Calculated properties

formula & symmetry & case & theory & remark & result \\
\hline
Pd9GaSn2 & I4mm & neutral Sn vacancy (site 2 of 2), 24-atom cell, from the pure elements & MACE-MPA-0 (machine-learned potential) & - & formation energy 3.2 eV \\
GeSiN2O & Pmm2 & - & DFT-HSE06 & - & calculated widest gap near the Fermi level 5.334 eV; calculated gap between filled and empty levels 5.334 eV \\
Sc3As2 & Pnma & - & HISS & - & density of states within about 0.4 eV of the Fermi level 0.489 states/eV per atom \\
molybdenum nickel silicide MoNi2Si3 & R3m & (11-20) facet, film thickness 5.6 Å & DFT-r2SCAN & - & mean distance to the nearest neighbour 2.299 Å; distance between the film's outermost nuclei 3.989 Å; shortest distance between two atoms 2.241 Å \\
MoVSeTe3 & C2/m & 2D sheet, number of layers: 1 & PBEsol+SOC & - & magnetic moment 0.1 μB per atom \\
monoclinic indium vanadate & C2/m & lead replacing indium (site 1 of 2), 1 out of 4 & revTPSS & - & net spin moment of the cell 0.999 μB; largest spin moment on one atom 0.254 μB \\
Ba3Ru4Ga4 intermetallic & I-43m & - & SG4 & - & bulk modulus 76 GPa \\
RuPt & R-3m & - & PET-OMat-S (machine-learned potential) & - & formation energy 0.0 eV per atom \\
molybdenum aluminum boride MoAlB4 & Immm & - & DFT-r2SCAN & - & lattice constant a 2.972 Å; lattice constant b 5.141 Å; lattice constant c 6.718 Å \\
SnSeTe & C2/m & - & DFT-PBEsol & - & shortest distance between two atoms 2.709 Å \\
cadmium zinc telluride Cd2Zn5Te7 & R3m & - & DFT-r2SCAN & - & lattice constant a 4.403 Å; lattice constant c 76.06 Å \\
strontium ruthenium rhodium phosphide SrRuRhP2 & I-4m2 & - & r²SCAN+SOC & doubtful: it includes the strain energy of another functional's geometry & formation energy -1.1 eV per atom \\
V2CoPd intermetallic & P4/mmm & - & DFT (LDA) & - & density of states within about 0.2 eV of the Fermi level 1.184 states/eV per atom; mean Fermi velocity 3.065 10⁵ m/s \\
hafnium tin carbide Hf6SnC & R-3 & - & DFT-PBEsol & - & density of states within about 0.2 eV of the Fermi level 0.745 states/eV per atom; shear modulus (Hill average) 61.98 GPa; Young's modulus (Hill average) 159.9 GPa; elastic constant C11 202.8 GPa; elastic constant C12 74.49 GPa; elastic constant C13 89.47 GPa \\
LaCuIn intermetallic & P-62m & - & MACE-MPA-0 (machine-learned potential) & - & volume 24 Å³ per atom \\
Ge2Bi2STe4 & R3m & neutral Bi-on-Ge antisite (next to 3 S), 36-atom cell & DFT-HSE06 & - & calculated widest gap near the Fermi level 0.676 eV; calculated gap between filled and empty levels 0.000 eV \\
Ag2CuAsO4 & P1 & - & r²SCAN+D4 & - & formation energy -0.8 eV per atom \\
ScAuGa intermetallic & P6_3/mmc & - & DFT-HSE06 & doubtful: it includes the strain energy of another functional's geometry & formation energy -0.8 eV per atom \\
zirconium nickel gallium antimonide Zr2Ni4GaSb & P-3m1 & neutral antimony-site vacancy, 32-atom host supercell & DFT (LDA) & - & density of states within about 0.4 eV of the Fermi level 0.618 states/eV per atom \\
calcium iridium nickel phosphide Ca2Ir4NiP3 & P-4m2 & manganese replacing iridium (site 3 of 3), 1 out of 12 & DFT-r2SCAN & - & substitution energy 0.6 eV \\
magnesium zinc selenide MgZn2Se3 & I-4m2 & (100) facet, film thickness 10.1 Å & DFT-PBEsol & - & electron affinity 3.8 eV \\
KAsF6 (potassium hexafluoroarsenate) & C2/m & (001) facet, film thickness 8.4 Å & DFT-HSE06 & - & ionization energy 11.7 eV \\
Cd12Zn4S4AsSe11 & P3m1 & - & PBEsol0 & doubtful: the k-mesh, or the interpolation on it, may be too coarse & largest spin moment on one atom 0.000 μB \\
YRhAu2 & I4/mmm & (100) surface, 4.0 Å film & DFT (LDA) & - & surface energy 1.7 J/m² \\